DFT results

When CsS₃ScZn in Cmcm, no. 63 is calculated with r2SCAN+rVV10, the formation enthalpy is -1.70 eV per atom.

We ran optB86b-vdW on Hf₆NO in R3̄, no. 148 and found that its formation enthalpy is -1.24 eV per atom.

When In₃O₆Pb in R3̄, no. 148 is calculated with r2SCAN, the formation enthalpy is -1.55 eV per atom.

When MgNaPS₄ in I4̄, no. 82 is calculated with HSEsol, the formation enthalpy is -0.91 eV per atom.